* platinum ditelluride/AlGaN2(0001) stack: r2SCAN specific interface energy γi 1.65 J m⁻²
* TaIr3/cadmium telluride (001) stack: r2SCAN specific interface energy γi 1.62 J m⁻²
* NiAs on F-terminated diamond(001): r2SCAN specific interface energy γi -3.37 J m⁻²
* hafnium/N-terminated diamond(001) stack: r2SCAN specific interface energy γi 0.62 J m⁻²
* YCu2 on F-terminated diamond(111): r2SCAN specific interface energy γi -4.86 J m⁻²
* LaSi2 on GaP(001): r2SCAN specific interface energy γi 0.15 J m⁻²
* PtSb/gallium nitride (000-1) stack: r2SCAN specific interface energy γi 1.57 J m⁻²
* Ni3B on ZnS(110): r2SCAN specific interface energy γi 1.45 J m⁻²
* lanthanum monotelluride/6H-SiC(000-1) stack: r2SCAN specific interface energy γi 1.90 J m⁻²
* TiOs/6H-SiC(0001) stack: r2SCAN specific interface energy γi 2.31 J m⁻²
* TiIr3 on SiGe(001): r2SCAN specific interface energy γi 0.26 J m⁻²
* HfNi2Si2/InAlP2(001) stack: r2SCAN specific interface energy γi 0.79 J m⁻²
* Sc5Pb3/zinc oxide (0001) stack: r2SCAN specific interface energy γi -5.20 J m⁻²
* CoSi2 on AlGaAs2(001): r2SCAN specific interface energy γi 1.59 J m⁻²
* lutetium/aluminum arsenide (110) stack: r2SCAN specific interface energy γi -1.61 J m⁻²
* ZrBi/germanium(110) stack: r2SCAN specific interface energy γi 0.12 J m⁻²
* Pd5In3/silicon(001) stack: r2SCAN specific interface energy γi 0.48 J m⁻²
* HfSn/AlGaSb2(110) stack: r2SCAN specific interface energy γi 1.03 J m⁻²
* palladium monogermanide/cadmium sulfide (10-10) stack: r2SCAN specific interface energy γi 0.90 J m⁻²
* Ag on AlGaN2(0001): r2SCAN specific interface energy γi 1.69 J m⁻²
* HfPd3/SiGe(001) stack: r2SCAN specific interface energy γi 0.95 J m⁻²
* CoGa on CdSe(10-10): r2SCAN specific interface energy γi 0.93 J m⁻²
* NbAu2/AlGaN2(10-10) stack: r2SCAN specific interface energy γi 1.43 J m⁻²
* calcium monosilicide/zinc selenide (110) stack: r2SCAN specific interface energy γi -1.74 J m⁻²
* YAu/InAlP2(001) stack: r2SCAN specific interface energy γi -0.40 J m⁻²
* dinickel silicide/H-terminated diamond(110) stack: r2SCAN specific interface energy γi 1.16 J m⁻²
* InBi on c-BN(001): r2SCAN specific interface energy γi 4.71 J m⁻²
* NbPt2/AlGaSb2(001) stack: r2SCAN specific interface energy γi 0.27 J m⁻²
* trichromium silicide/silicon(001) stack, with Se segregated at the interface: r2SCAN specific interface energy γi 1.75 J m⁻²
* HfRh on Ge(110): r2SCAN specific interface energy γi 0.27 J m⁻²
* Ni3Si on Ge(001): r2SCAN specific interface energy γi 1.03 J m⁻²
* Sc5Si3/silicon(111) stack: r2SCAN specific interface energy γi 0.64 J m⁻²